Calculated properties

adsorbate-free (100) surface of Si<sub>0.5</sub>Ge<sub>0.5</sub> with p(2×2)-ordered tilted dimers, surface Si atom (bonded to 3 Ge, and to Cl of the adsorbate; 0.5 Å below the adsorbate-free surface's top heavy atom) beside reacted SiCl4 (split into Cl3Si (on Ge) and Cl (on Si)), θ = 0.82 nm⁻² by PBEsol ΔSCF on r2SCAN+rVV10 geometries (remark: its lab check passed, but had no case like this; one random arrangement of the alloy; other products may be lower) -> E<sub>B</sub>(Si 2p3/2) (adsorbate-free surface E<sub>vac</sub> = 0, calibrated to one experimental line) 105.05 eV, ΔE<sub>B</sub>(Si 2p3/2) relative to the substrate line 0.76 eV
bare β-Si3N4(0001), surface Si atom (bonded to 3 N, and to N of the adsorbate; 0.4 Å below the adsorbate-free surface's top heavy atom) beside intact adsorbed NF3, coverage 0.67 per nm² by HSE06 ΔSCF on r2SCAN+rVV10 geometries (remark: its lab check passed, but had no case like this; the surface is metastable, as it has a lower form; at best metastable, as a reacted form is lower) -> E<sub>B</sub>(Si 2p3/2) (adsorbate-free surface E<sub>vac</sub> = 0, calibrated to one experimental line) 107.52 eV, ΔE<sub>B</sub>(Si 2p3/2) relative to the substrate line 0.71 eV
Si(100)-(2×1) with the dangling bond of every dimer atom saturated by one F, surface Si atom (bonded to F and 2 Si, and to F of the adsorbate; 1.5 Å below the adsorbate-free surface's top heavy atom) beside reacted hexafluorobutadiene (split into C4F5 (on Si) and F (on Si)), θ = 0.85 nm⁻² by r2SCAN ΔSCF on r2SCAN+rVV10 geometries (remark: its lab check passed, but had no case like this; other products may be lower) -> E<sub>B</sub>(Si 2p3/2) (adsorbate-free surface E<sub>vac</sub> = 0, calibrated to one experimental line) 107.84 eV, ΔE<sub>B</sub>(Si 2p3/2) relative to the substrate line 2.30 eV, ΔBE_initial(Si 2p3/2) vs. substrate peak 1.38 eV, final-state relaxation term in BE(Si 2p3/2) − BE(substrate Si 2p3/2) 0.92 eV
(101) face of alpha-cristobalite (SiO<sub>2</sub>) bearing 4.9 fluorine atoms per square nanometer, surface Si atom (bonded to 3 O, and to C of the adsorbate; 1.4 Å below the adsorbate-free surface's top heavy atom) beside reacted CF2 (turned into CF3 (with F from the slab, on Si)), θ = 0.61 nm⁻² by r2SCAN ΔSCF on r2SCAN+rVV10 geometries (remark: its lab check passed, but had no case like this; other products may be lower) -> E<sub>B</sub>(Si 2p3/2) (adsorbate-free surface E<sub>vac</sub> = 0, calibrated to one experimental line) 109.39 eV, ΔE<sub>B</sub>(Si 2p3/2) relative to the substrate line -0.39 eV, ΔBE_initial(Si 2p3/2) vs. substrate peak -0.27 eV, final-state relaxation term in BE(Si 2p3/2) − BE(substrate Si 2p3/2) -0.12 eV